Calculated properties

crystal & space group & system & theory & remark & result \\
\hline
ZrS3 & P21/m & C substituting for S (site 1 of 3), 1 in 24 & r²SCAN+rVV10 & - & a 5.122 Å; unit cell dimension b 3.673 Å; unit-cell parameter c 8.990 Å; d_avg (doped site to nearest atom) 1.681 Å; relative change in mean atomic volume 0.196 % \\
Ga2CuIr2FeHf2 & P-4m2, no. 115 & substitutional zirconium on the hafnium site (Zr_Hf), 25% Zr & PBEsol & doubtful: the k-mesh, or the interpolation on it, may be too coarse & a 4.385 Å; unit-cell parameter c 6.149 Å \\